Computed values

diamond (carbon), As at a substitutional site, charge +1, defect conc. 1E20 cm-3, w/o free-carrier scattering by PBEsol (partly with r2SCAN force constants) + T-matrix and Boltzmann transport (remark: the same calculation in r2SCAN missed its lab check on dopants that give free carriers; from a small supercell, whose images affect the defect strongly) → lattice thermal conductivity at 200 K 935 W/(m K), lattice thermal conductivity at 400 K 523 W/(m K), lattice thermal conductivity at 600 K 447 W/(m K)